DFT results

crystal & symmetry & theory & result \\
\hline
Mo2As3P & Cm & DFT-PBEsol & mean interatomic distance between phosphorus and its 6 nearest neighbouring atoms 2.528 Å; mean interatomic distance between arsenic and its 6 nearest neighbouring atoms 2.652 Å \\
Hf2Ni8As3P & Amm2 & DFT (r2SCAN) & mean interatomic distance between phosphorus and its 6 nearest neighbouring atoms 2.248 Å \\
Ta3Nb3PN5 & C2 & DFT-PBE & mean interatomic distance between phosphorus and its 6 nearest neighbouring atoms 2.380 Å; mean interatomic distance between nitrogen and its 6 nearest neighbouring atoms 2.283 Å \\
Co2Ni2As3P & Pmm2 & DFT-PBEsol & mean interatomic distance between phosphorus and its 6 nearest neighbouring atoms 2.325 Å \\